- BaLaTe<sub>4</sub> (101) in Pmma: r2SCAN E<sub>surf</sub> 0.35 J m-2
- Ta<sub>3</sub>Ru<sub>4</sub>Cu (100) in Im-3m: r2SCAN E<sub>surf</sub> 2.89 J m-2
- Ti6Ni7Al16 in Fm-3m, (111) surface, no spin: r2SCAN E<sub>surf</sub> 1.87 J m-2
- Sr<sub>16</sub>RuSi<sub>7</sub>O<sub>32</sub> (101) in P1: r2SCAN (remark: may be polar) E<sub>surf</sub> 0.95 J m-2
- Ru<sub>2</sub>SiB<sub>2</sub> (101) in I4/mmm: r2SCAN E<sub>surf</sub> 2.27 J m-2
- ZrCoSn in P-62m, (20-21) surface: r2SCAN E<sub>surf</sub> 1.64 J m-2
- chalcopyrite ZnSnP<sub>2</sub> (001): r2SCAN+rVV10 E<sub>surf</sub> 1.00 J m-2
- Ca<sub>3</sub>As<sub>2</sub> (11-20) in R-3c: r2SCAN E<sub>surf</sub> 0.77 J m-2
- Li2(BF4)F in C2/c, (110) surface: r2SCAN E<sub>surf</sub> 0.26 J m-2
- K3InAs2 in Ibam, (110) surface: r2SCAN+rVV10 E<sub>surf</sub> 0.40 J m-2
- CaMg<sub>3</sub>Cd<sub>12</sub>Te<sub>16</sub> (110) in I-43m: r2SCAN E<sub>surf</sub> 0.30 J m-2
- NbSn (100) in P2<sub>1</sub>3: r2SCAN E<sub>surf</sub> 1.32 J m-2